Crystal  Functional  Remark  Result
In₀.₃₇₅Al₀.₆₂₅As₀.₈₁₂₅Sb₀.₁₈₇₅/AlₓGa₁₋ₓSb (x = 0.5625) heterojunction, pseudomorphic on InAs₀.₆₈₇₅P₀.₃₁₂₅(001)  HSE06 + spin-orbit coupling  -  conduction band offset Ec(Al₀.₅₆₂₅Ga₀.₄₃₇₅Sb) − Ec(In₀.₃₇₅Al₀.₆₂₅As₀.₈₁₂₅Sb₀.₁₈₇₅) 0.490 eV; valence band offset Ev(In₀.₃₇₅Al₀.₆₂₅As₀.₈₁₂₅Sb₀.₁₈₇₅) − Ev(Al₀.₅₆₂₅Ga₀.₄₃₇₅Sb) -0.533 eV; computed bandgap of In₀.₃₇₅Al₀.₆₂₅As₀.₈₁₂₅Sb₀.₁₈₇₅ 1.202 eV; computed bandgap of Al₀.₅₆₂₅Ga₀.₄₃₇₅Sb 1.158 eV
In0.75Al0.1875Ga0.0625P/In0.9375Ga0.0625As0.5625P0.4375 on InP(001)  HSE06 + spin-orbit coupling  -  conduction band offset Ec(In₀.₉₃₇₅Ga₀.₀₆₂₅As₀.₅₆₂₅P₀.₄₃₇₅) − Ec(In₀.₇₅Al₀.₁₈₇₅Ga₀.₀₆₂₅P) -0.499 eV; valence band offset Ev(In₀.₇₅Al₀.₁₈₇₅Ga₀.₀₆₂₅P) − Ev(In₀.₉₃₇₅Ga₀.₀₆₂₅As₀.₅₆₂₅P₀.₄₃₇₅) -0.359 eV; computed bandgap of In₀.₇₅Al₀.₁₈₇₅Ga₀.₀₆₂₅P 1.636 eV; computed bandgap of In₀.₉₃₇₅Ga₀.₀₆₂₅As₀.₅₆₂₅P₀.₄₃₇₅ 0.778 eV
SrHfO3/PbHf0.5Sn0.5O3 on PbHf0.5Sn0.5O3(001)  a dielectric-dependent hybrid + spin-orbit coupling  this method failed a lab check: barrier for electrons  conduction band offset Ec(PbHf₀.₅Sn₀.₅O₃) − Ec(SrHfO₃) -1.751 eV
InP/Al0.375Ga0.625P0.3125Sb0.6875 on InP(001)  HSE06 + spin-orbit coupling  -  conduction band offset Ec(Al₀.₃₇₅Ga₀.₆₂₅P₀.₃₁₂₅Sb₀.₆₈₇₅) − Ec(InP) 0.653 eV; valence band offset Ev(InP) − Ev(Al₀.₃₇₅Ga₀.₆₂₅P₀.₃₁₂₅Sb₀.₆₈₇₅) -0.785 eV; computed bandgap of InP 1.384 eV; computed bandgap of Al₀.₃₇₅Ga₀.₆₂₅P₀.₃₁₂₅Sb₀.₆₈₇₅ 1.252 eV